Q: What does RPBE give for asymmetric high-angle Σ27 GB in fcc Ir (35.4°) with (1 -4 1) and (-11 -4 5) terminating planes and interstitial C (position 18 in the MLIP stability order of 148 sites (most stable = 1), coverage of 1.06 solute atoms per nm²) (remark: not checked against measurements)?
A: The segregation energy relative to the most stable bulk Ir site (negative = bound) is -1.53 eV.